Ag5Zr (P4/mmm), Ag-site Mg (site 3 of 3), 1-in-20 replacement; HSE; density of states N(E) averaged over approximately EF ± 0.4 eV: 0.456 states/eV per atom
NiCo2VSi5 (P3m1); HSE; density of states N(E) averaged over approximately EF ± 0.4 eV: 0.179 states/eV per atom
WTa2HfSi2 (Fmm2), neutral Hf-on-W antisite defect, simulation box of 36 atoms; r2SCAN+SOC; density of states N(E) averaged over approximately EF ± 0.4 eV: 0.513 states/eV per atom
Bi2Pd4Ca (P42/mnm), Ca-site Sr, 1-in-4 replacement; LDA; density of states N(E) averaged over approximately EF ± 0.4 eV: 0.545 states/eV per atom
AuY8Ge5 (I-4), Ge-site As (site 1 of 2), 1-in-10 replacement; GGA-PBEsol; density of states N(E) averaged over approximately EF ± 0.4 eV: 0.587 states/eV per atom
V2TiGe2 (P4/mbm); MS-PBEl; density of states N(E) averaged over approximately EF ± 0.4 eV: 0.510 states/eV per atom
ScCu2Si (Cmcm), Sb substituting for Si, 1 in 8; HSE; density of states N(E) averaged over approximately EF ± 0.4 eV: 0.298 states/eV per atom
AlCuTi2 (P3m1), Al-site Si (next to 6 Al, 3 Cu and 3 Ti), 1-in-8 replacement; r²SCAN; density of states N(E) averaged over approximately EF ± 0.4 eV: 0.887 states/eV per atom
Ga4InRhY (P4/mmm); r²SCAN; density of states N(E) averaged over approximately EF ± 0.4 eV: 0.277 states/eV per atom
ScZrPSe (R3m), neutral Se interstitial, 52-atom cell; LDA; density of states N(E) averaged over approximately EF ± 0.4 eV: 0.375 states/eV per atom
Ni5Mo (F-43m), Mo-site Re, 1-in-4 replacement; GGA-PBEsol; density of states N(E) averaged over approximately EF ± 0.4 eV: 1.071 states/eV per atom
V2CS2 (P-3m1), neutral C vacancy, 35-atom cell; TM; density of states N(E) averaged over approximately EF ± 0.4 eV: 0.470 states/eV per atom
CoRu3Ca2Ge4 (P-4m2); GGA-PBEsol; density of states N(E) averaged over approximately EF ± 0.4 eV: 0.590 states/eV per atom
TiSc3N4 (Pm-3m), Sc-site Cd, 16.7% Cd doping; LDA; density of states N(E) averaged over approximately EF ± 0.4 eV: 0.172 states/eV per atom
Mo5Nb2Ti (I4/mmm), Mo-site Cr (next to 2 Mo, 4 Nb and 2 Ti), 20% Cr doping; HSE; density of states N(E) averaged over approximately EF ± 0.4 eV: 0.728 states/eV per atom
ScPt2Zn3 (P6/mmm), neutral Sc-on-Zn antisite, 36-atom cell; HSE12s; density of states N(E) averaged over approximately EF ± 0.4 eV: 0.408 states/eV per atom